Calculated properties

## an As vacancy with added H near the interface of Al2O3 on Ga-terminated GaAs(001), 1.7 Å into the GaAs from interface 1, the upper cation-terminated (001) face of GaAs against Al2O3
HSE06 results
remark: one site in one model; includes a wider rearrangement of the stack; the passivant doesn't stay bonded at the defect; its depth differs with its charge; not checked against measurements
binding energy (positive if bound) relative to a free H atom (charge +3 before and after): 1.51 eV
binding energy (positive if bound) relative to a free H atom (charge +2 before and after): 3.15 eV
binding energy (positive if bound) relative to a free H atom (charge +1 before and after): 2.38 eV
binding energy (positive if bound) relative to a free H atom (charge 0 before and after): 3.10 eV
binding energy (positive if bound) relative to a free H atom (Fermi level at the VBM of GaAs): 2.88 eV
binding energy (positive if bound) relative to a free H atom (Fermi level at mid-gap of GaAs): 2.80 eV

## the gas-phase protolysis TaCp(CO)4 + HCOOH → Ta(HCOO)(CO)4 + CpH
PBE0-D3(BJ)//ωB97X-D3(BJ) results
remark: the same calculation in ωB97M-V missed its lab check on transition metals' reaction enthalpies
reaction enthalpy at 298 K: 86.9 kJ/mol

## aq. HO₂⁻ oxidation of GeH₂F-SiH₃ (Ge-Si bond, cluster model for SiGe), 3 further explicit waters, etchant at 1 mol/L, an alternative to the lowest path found, multistep oxidation
PBE0-D3(BJ)/SMD//B3LYP-D4 results
remark: this method missed its lab check; rough, as a constrained structure stands in for a saddle; the vibrations don't confirm a saddle; ωB97M-V's barriers for Ge and SiGe are far above those from measured etch rates
Gibbs energy barrier at 25 °C (largest rise from the reactants or any minimum reached first): 39.0 kJ/mol

## amorphous In-Ga oxide (In:Ga = 1:2), O atom (bonded to 1 In and 2 Ga; to 1 In and 3 Ga without the defect; 2.80 Å from the defect) at an O vacancy with one H 3.6 Å away (charge -1; as H on metal; the missing O was bonded to 1 In and 2 Ga; the metals nearest to the vacant site are In at 1.5 Å, Ga at 1.7 Å, In at 2.5 Å, Ga at 3.0 Å and Ga at 3.3 Å)
LAK on r²SCAN geometries results
remark: such values missed their lab check; a learned potential made the glass; metals trap two of the electrons, and in HSE06 such forms are almost never as stable as charge +1
quadrupole coupling C_Q of ¹⁷O: 3.81 MHz

## sapphire (aluminum(III) oxide), chlorine–zirconium defect pair (Cl_O–Zr_Al), charge 0, spin 1, about C1 symmetry, nucleus: O with 3 Al at 1.79 to 1.90 Å and 1 Zr at 2.11 Å, 2.11 Å from the atom with the most spin
HSE06 results
remark: the ground state is unsure
principal ¹⁷O hyperfine value (smallest in size): 2.35 MHz
principal ¹⁷O hyperfine value (middle in size): 3.92 MHz
principal ¹⁷O hyperfine value (largest in size): -5.52 MHz
core-polarization part of the isotropic ¹⁷O hyperfine coupling: 1.84 MHz

## amorphous InGaZnO₄ network, reaction Ga-O + HBr → Ga-Br + H-O of one molecule with one Ga-O bond, at one 1.89 Å bond picked as typical, with the attacked Ga bonded to 5 O, and the leaving O to 2 Ga, 1 Zn and 1 In at angles of 97°, 99° and 136° to the bond, in the product
r²SCAN+rVV10 results
remark: a learned potential made the glass; other bonds change too; the molecule falls apart with no barrier; the attacked bond doesn't fully break
distance from the attacked Ga to the leaving O: 1.97 Å
distance from the attacked Ga to the molecule's Br: 2.95 Å
distance from the molecule's Br to the transferred H: 2.94 Å
distance from the leaving O to the transferred H: 0.99 Å

## aqueous conversion of [Bi(C2O4)2(H2O)3]⁻ (distorted pentagonal bipyramidal, singlet, ligand bound by 4 carboxyl O) to [Bi(C2O4)2(H2O)]⁻ (square pyramidal, singlet, ligand bound by 4 carboxyl O), balanced by liquid water; ligand, in any protonation state: oxalate
LC-ωPBE-D3(BJ)/SMD//B3LYP-D4 with no outer waters results
remark: not checked against measurements
standard Gibbs energy change at 25 °C: -17.7 kJ/mol

## the reaction Al(C2H5)3Cl* + TiCpCl2* → Ti(C2H5)CpCl2* + Al(C2H5)2Cl* on Al-terminated Al3Ti(110)
r²SCAN+rVV10//rev-vdW-DF2 results
remark: the same calculation in rev-vdW-DF2 missed its lab check; may include the slab's own magnetism; only an estimate, as no saddle converged
activation barrier from the separately adsorbed reactants: 1.81 eV